When gaseous ZrH3Cl⁻ (doublet, anion of: chlorotrihydridozirconium) is calculated with ωB97X-D3(BJ), the widest angle at zirconium between two Zr–H bonds is 118 deg.

When gaseous Rh(C2H4) (name: (ethylene)rhodium) is calculated with CCSD(T)//ωB97X-D3(BJ) (remark: not checked against measurements), the vertical ionization potential is 7.29 eV, the adiabatic ionization energy is 7.19 eV, the VEA is 0.51 eV, the AEA is 0.55 eV and the anion vertical electron detachment energy (VEDE) is 0.54 eV.

When Lu-doped wurtzite AlN with Lu on 4.17% of cation sites (stress-free, Al46Lu2N48 SQS supercell, one configuration, monodomain) is calculated with HSE06 (remark: not checked against measurements), the e33 is 1.60 C/m2, the e31 is -0.62 C/m2, the e15 is -0.33 C/m2 and the e31,eff of a substrate-clamped thin film is -1.14 C/m2.

When the gas-phase electron-impact dissociative ionization e + RuO2F → RuOF⁺ + O + 2e is calculated with r2SCAN-D4//ωB97X-D3(BJ) (remark: not checked against measurements), the Eth (thermochemical, 0 K) is 14.57 eV.

We ran rev-vdW-DF2 on the band of the symmetric Hf-C stretch of CH bonded to two C and Hf (mixed with the skeletal bend at N bonded to two C and Hf; skeletal bend at HfH bonded to five C, N and O; 2 modes per cell) at the reacting site after the step O-Hf(C5H5)(NMe2)2* → O-HfH(C5H5)(NMe2)* + MeN=CH2 (earlier: HfCp(NMe2)3 binds at O-H and loses NMe2 as HNMe2) on α-cristobalite SiO2(101) with 4.9 single silanols per nm² (1.6 nm² cell) (remark: the product may have lower forms) and found that its d_avg of the bonds involved in the stretching mode is 2.473 Å.

We ran PBEsol on P substituting for Co at the coincidence interface of Si-terminated CoSi2(111) with Ru(0001) (1 solute per 0.86 nm², 7:13 surface unit cell match, twist angle 5.2°, Ru strain 2% and 2%) (remark: not checked against measurements; an idealized interface, with no sites tried inside the Ru) and found that its segregation energy at the most stable site, relative to a substitutional site in bulk CoSi2 (negative = favorable segregation) is -0.58 eV.

When the reaction WH2F(g) + e⁻ → WHF⁻(g) + H(g) is calculated with PBE0-D3(BJ)//ωB97X-D3(BJ) (remark: not checked against measurements; a ground state's spin is unsure), the Eth (thermochemical, 0 K) is 1.94 eV.

When an O atom (bonded to 1 In, 1 Ga and 1 Zn; 3.65 Å from the defect) at interstitial H (charge -1; as H on metal; nearest metals Ga at 1.7 Å, Zn at 1.7 Å, Zn at 2.8 Å, Ga at 3.1 Å and Zn at 3.2 Å) in InGaZnO4 with an amorphous structure is calculated with r²SCAN (remark: not checked against measurements; a learned potential made the glass; usually not the lowest form at this charge; without the cell's charged background, about 0.2 eV higher per unit of positive charge; with the core hole its sign may differ), the initial-state O 1s core-level binding energy shift relative to the O average in the defect-free film is -0.41 eV and the O 1s binding energy shift in the initial-state approximation, relative to the same atom without the defect is 0.02 eV.